compound; symmetry; case; method; remark; result
amorphous In-Ga-Zn-O (In:Ga:Zn = 5:1:6); -; "O atom (bonded to 2 In and 2 Zn; 2.96 Å from the defect) at an O vacancy (charge 0; the missing O was bonded to 1 In and 3 Zn; nearest metals In at 1.5 Å, Zn at 1.8 Å, Zn at 1.9 Å, Zn at 2.6 Å and Zn at 3.0 Å)"; r2SCAN; "such values missed their lab check; a learned potential made the glass"; "quadrupole coupling C_Q of ¹⁷O -2.94 MHz; field-gradient asymmetry η 0.52"
ScAl7N8; Cm, No. 8; H_N defect, an ordered alloy, on the 4b site with 3 Al + 1 Sc neighbours at a mean 1.91 Å; r2SCAN with HSE06 band edges; -; "zero phonon line (hole capture at charge +1) 2.87 eV; relaxation energy (hole capture at charge +1) 1.19 eV; mean phonon energy (hole capture at charge +1) 70 meV; lower bound on the Huang Rhys factor (hole capture at charge +1) 17.1; classical barrier to nonradiative capture (hole capture at charge +1) 0.59 eV; emission width at 300 K (hole capture at charge +1) 0.73 eV"
isolated Li atom on suspended defect-free single-layer h-BN, strained 4% biaxially in tension; -; where it lands; r2SCAN+rVV10; -; "Bader charge of Li 0.19 e; Hirshfeld moment of Li 0.74 μB; net spin moment 1 μB; shortest Li-N distance 2.41 Å"
isolated neutral Na–Pd atom pair; -; lowest electronic state found, relative to the separate atoms; scalar-relativistic Hartree-Fock; not checked against measurements; "interaction energy (0.2 Å apart) 9337.9 eV; interaction energy (0.25 Å apart) 5734.9 eV; interaction energy (0.3 Å apart) 3749.1 eV; interaction energy (0.35 Å apart) 2593.5 eV; interaction energy (0.4 Å apart) 1868.9 eV; interaction energy (0.45 Å apart) 1357.0 eV"
gaseous Mo(CO)(PH3); -; name: carbonyl(phosphine)molybdenum; ωB97M-V//ωB97X-D3(BJ); "a ground state's spin is unsure; the neutral has a lower form"; ground-state spin multiplicity 3
α-quartz SiO2; P3221; C on O's site next to N on O's site, charge 0, spin 1/2, about C1 symmetry, nucleus: Si with 3 O at 1.62 to 1.64 Å and 1 C at 1.87 Å, 1.87 Å from the atom with the most spin; PBEsol on HSE06 geometries; -; net spin on the atom (in its Voronoi cell) 0.027 electrons
hydroxylated monoclinic ZrO2(-111), with 4.5 bridging OH per nm²; -; "reaction [C2H3O2]* + MoCl5 → Cl* + [C2H3O2]MoCl4* at a full inhibitor layer of acetic acid (bound by AcOH + OH* → C2H3O2* + H2O; 4.5 per nm²), 1.33 nm² cell, gas at 10 Pa"; transition-state theory on optB88-vdW//r2SCAN+rVV10; "not checked against measurements; an unconfirmed saddle; other bonds change too; with estimated vibrations"; log10 of the rate constant of the reaction from the adsorbed state in s⁻¹ (400 °C) 5.2
rutile TiO2; P42/mnm; interstitial H next to interstitial H, charge +2, C1 symmetry; PBEsol at r2SCAN's lattice; the perfect host has unstable modes in r2SCAN; "bond length H-O (the shortest at the defect) 0.996 Å; distance H···O (to the nearest acceptor that the other of the defect's two H faces) 2.014 Å; bond length H-O (the 2nd shortest at the defect) 0.997 Å; distance H···O (to the nearest acceptor that one of the defect's two H faces) 1.968 Å"